First-principles data

compound, symmetry, functional, Ge-site Vzz [×10²¹ V/m²], EFG asymmetry parameter η at the Ge site, magnitude of the Ge quadrupole coupling constant [MHz], highest NQR transition frequency for Ge [MHz], Sb-site Vzz [×10²¹ V/m²], EFG asymmetry parameter η at the Sb site
Ni6GeSb, P4/mmm, DFT (r2SCAN), -1.26, 0.00, 5.95, 0.992, 3.13, 0.00